Computed values

## SnNi2Au (P4/mmm, no. 123)
HSE12+SOC results
theoretical band gap: 0.00 eV

## trigonal NbLiO3, +2% (0001) biaxial strain
GLLB-SC results
theoretical band gap: 6.04 eV
observed: unstrained NbLiO3 (R3c): optical gap = 3.8 eV (single crystal, approximate, absorption edge at 330 nm)

## InAl4N2As3 (I-4m2)
HSE06 results
theoretical band gap: 0.00 eV

## MgBa4S5 (R-3m, no. 166)
r²SCAN+D3(BJ) results
theoretical band gap: 2.40 eV

## Al2SSe2 (Imm2, no. 44), keeping the Ga2SSe2 lattice
LDA results
theoretical band gap: 1.92 eV

## InIrFeHf (F-43m, no. 216)
HISS results
remark: doubtful
theoretical band gap: 1.33 eV

## Al5WTi2 (Pmm2, no. 25)
MS-B86bl results
theoretical band gap: 0.00 eV

## alpha-B (R-3m, no. 166), +0.75% uniaxial strain parallel to [11-20]
MGGAC results
theoretical band gap: 2.07 eV
observed: unstrained B (β-rhombohedral, R-3m): band gap = 1.56 eV

## Mg3Cd2O5 (Immm)
RS-DDH results
theoretical band gap: 3.38 eV

## MgScCuSn (F-43m)
HISS results
theoretical band gap: 0.00 eV

## YSc2GaN4 (Cmmm), -2.4% biaxial strain in the (001) plane
HSE06 results
theoretical band gap: 1.36 eV

## CaMg2AsP (P3m1), 1 + 1 superlattice
M11 results
theoretical band gap: 6.22 eV

## Al2GaBP4 (Amm2, no. 38)
HSE06 results
theoretical band gap: 1.62 eV

## FeMgF6 (R-3, no. 148)
OFR2 results
theoretical band gap: 0.00 eV

## AlZnZr2 (I4/mmm, no. 139)
HSE06 results
theoretical band gap: 0.00 eV

## Zn2HgMg2S5 (R3m, no. 160)
r2SCAN results
theoretical band gap: 1.61 eV

## Tl2VF6 (Fm-3m), +0.8% uniaxial strain along [111]
PBEsol results
theoretical band gap: 0.00 eV

## rock-salt InAs (Fm-3m, no. 225), -4.5% uniaxial deformation along [110], cell otherwise fixed
r²SCAN+D3(BJ) results
theoretical band gap: 0.00 eV
observed: unstrained InAs (phase not stated): band gap = 0.36 eV (300 K, thermal band gap)

## Li2RbCsSe2 (P4mm, no. 99), keeping the CsRbLi2S2 lattice
LDA (VWN) results
theoretical band gap: 2.41 eV

## MgPtO3 (Cmcm)
HSE06 results
theoretical band gap: 3.28 eV

## GeGa2O4 (Ama2, no. 40)
mBEEF results
theoretical band gap: 3.92 eV

## InAuSb (P4/nmm, no. 129)
rSCAN results
theoretical band gap: 0.00 eV

## OsNb11 (Immm, no. 71)
r²SCAN+rVV10 results
theoretical band gap: 0.00 eV

## GaAl2P3 (P3m1), at 0.5 GPa
LDA results
theoretical band gap: 1.37 eV

## SrCaAuSb (F-43m), +1.5% uniaxial strain along [100]
LDA (VWN) results
theoretical band gap: 0.36 eV

## Hf2InN (R3m)
HSE06 results
theoretical band gap: 0.00 eV

## SnBa4GeSeS7 (P1, no. 1)
HISS results
theoretical band gap: 3.76 eV

## Ni6AlSi (P4/mmm)
r²SCAN+SOC results
theoretical band gap: 0.00 eV

## CdKP (P6_3/mmc, no. 194)
B3LYP results
theoretical band gap: 1.27 eV

## GaIn3PAs3 (Cm)
HSE06 results
theoretical band gap: 0.61 eV

## NiZr2Si (P2_1/m, no. 11)
r²SCAN+rVV10 results
theoretical band gap: 0.00 eV

## hexagonal Mg3BN3, +3% uniaxial strain parallel to [1-100]
mBEEF results
theoretical band gap: 1.89 eV